First-principles data

## cubic RhZnSb(110) (F-43m), thickness t = 4.3 Å
r2SCAN results
specific surface energy: 0.96 J m-2

## rhombohedral Ta7Ir6(10-11) (R-3m), thickness t = 13.4 Å
PET-OMat-S (machine-learned potential) results
specific surface energy: 2.60 J m-2

## monoclinic ordered Sc2S2.5Se0.5(010) (C2/m), thickness t = 3.7 Å
rev-vdW-DF2 results
remark: doubtful: it includes the strain energy of another functional's geometry
specific surface energy: 0.74 J m-2

## orthorhombic ScWO4(010) (Cmmm), thickness t = 6.9 Å
PET-OMat-S (machine-learned potential) results
specific surface energy: 0.60 J m-2